Computed values

trigonal GaInNAs in P3m1 by DFT (PBE) → density of states within about 0.2 eV of the Fermi energy 0.308 states/eV per atom, Voigt–Reuss–Hill shear modulus 21.26 GPa, Hill Young's modulus EH 57.61 GPa, elastic constant C11 78.78 GPa, elastic constant C12 50.87 GPa, elastic constant C13 54.82 GPa
tetragonal MnSc2S4Cl2 in I4/mmm, [110], [001] shear strain component = +1.5% by DFT-LDA → net spin moment 0.33 Bohr magnetons per atom